Computed values

## amorphous Ga-Zn-O with Ga:Zn = 1:2, Ga atom (neighbours O at 1.83, 1.86, 2.00 and 2.19 Å; H at 1.67 Å; nearest metal Ga at 2.96 Å; 1.67 Å from the defect) at an O vacancy holding one H (charge 0; as H on metal; the missing O was bonded to 2 Ga and 1 Zn; nearest metals Zn at 1.7 Å, Ga at 2.1 Å, Ga at 2.1 Å, Ga at 3.4 Å and Zn at 3.4 Å)
HSE06 on r2SCAN geometries results
remark: not checked against measurements; a learned potential made the glass; it may ionize in a larger cell; this method's Ga and In couplings were 30 to 70% too small in two measured radicals; the isotropic part lacks core polarization; this form is never the stable one in HSE06
A_iso(⁶⁹Ga): 382 MHz
⁶⁹Ga hyperfine tensor eigenvalue closest to zero: 362 MHz
intermediate-magnitude ⁶⁹Ga A-tensor principal component: 363 MHz
largest-magnitude principal value of the ⁶⁹Ga hyperfine tensor: 419 MHz

## amorphous InGaZnO_x (In/Ga/Zn molar ratio 1/4/1), Ga atom (neighbours O at 1.86, 1.88, 1.90, 2.05 and 2.10 Å; nearest metal Zn at 3.08 Å; 4.56 Å from the defect) at an O vacancy with one H 3.7 Å away (charge 0; as H on metal; the missing O was bonded to 3 Ga; the metals nearest to the vacant site are Ga at 1.5 Å, Zn at 2.1 Å, Ga at 2.6 Å, Ga at 3.1 Å and In at 4.0 Å)
LAK on r2SCAN geometries results
remark: not checked against measurements; a learned potential made the glass; the isotropic part lacks core polarization; this form is never the stable one in HSE06
A_iso(⁶⁹Ga): 21.2 MHz
⁶⁹Ga hyperfine tensor eigenvalue closest to zero: 20.1 MHz
intermediate-magnitude ⁶⁹Ga A-tensor principal component: 20.6 MHz
largest-magnitude principal value of the ⁶⁹Ga hyperfine tensor: 22.7 MHz